When monoclinic Ho2Sb5 (P21/m) is calculated with r2SCAN+rVV10, the ΔHf is -0.77 eV/atom.
When orthorhombic ZrLiRbS3 (Cmcm) is calculated with DFT-r2SCAN, the ΔHf is -1.73 eV/atom.
We ran r2SCAN+rVV10 on orthorhombic Bi2RhCa3 (Pnma) and found that its ΔHf is -0.84 eV/atom.
We ran r2SCAN+rVV10 on trigonal HgCeBr6 (P-31m) and found that its ΔHf is -1.24 eV/atom.
When hexagonal Cu19La5P12 (P-62m) is calculated with DFT-r2SCAN, the ΔHf is -0.61 eV/atom.
We ran DFT-r2SCAN on Sr3Pt (P6322) and found that its ΔHf is -0.57 eV/atom.
We ran r2SCAN+rVV10 on orthorhombic Sn2TlNa2Cl7 (Imm2) and found that its ΔHf is -1.48 eV/atom.
We ran DFT-r2SCAN on tetragonal InNiIO6 (P42nm) and found that its ΔHf is -0.94 eV/atom.
When Nb3Se5Cl7 (P21/m) is calculated with r2SCAN+rVV10, the ΔHf is -1.24 eV/atom.
When orthorhombic TiO5Se (Pnma) is calculated with DFT-r2SCAN, the ΔHf is -1.73 eV/atom.
When rhombohedral CdBaK2Br6 (R3) is calculated with r2SCAN+rVV10, the ΔHf is -1.80 eV/atom.
We ran DFT-r2SCAN on tetragonal Rh3Ti2Mg (P4/mmm) and found that its ΔHf is -0.82 eV/atom.
When Ta5VSn2 (P-4m2) is calculated with DFT-r2SCAN, the ΔHf is -0.07 eV/atom.
When hexagonal Mg3Ba4H14 (P-62m) is calculated with DFT-r2SCAN, the ΔHf is -0.47 eV/atom.
We ran r2SCAN+rVV10 on orthorhombic La2SbSe5 (Pbam) and found that its ΔHf is -1.59 eV/atom.
When orthorhombic YbLaS3 (Pnma) is calculated with DFT-r2SCAN, the ΔHf is -2.28 eV/atom.
We ran DFT-r2SCAN on tetragonal RuTbAsO (P4/nmm) and found that its ΔHf is -2.08 eV/atom.
When PtAuZn4 (C2/m) is calculated with DFT-r2SCAN, the ΔHf is -0.32 eV/atom.
When orthorhombic GaPt2Mg3 (Ibam) is calculated with DFT-r2SCAN, the ΔHf is -0.67 eV/atom.
When V2O3F3 (P1) is calculated with r2SCAN+U, the ΔHf is -2.66 eV/atom.
We ran DFT-r2SCAN on orthorhombic CoY3Si2 (Pnma) and found that its ΔHf is -0.70 eV/atom.
We ran DFT-r2SCAN on tetragonal Zn2AgCaF8 (I-4m2) and found that its ΔHf is -2.57 eV/atom.
When orthorhombic ThAuKSe3 (Cmcm) is calculated with r2SCAN+rVV10, the ΔHf is -1.46 eV/atom.
We ran r2SCAN+rVV10 on orthorhombic GaLa2Sb (Cmcm) and found that its ΔHf is -1.05 eV/atom.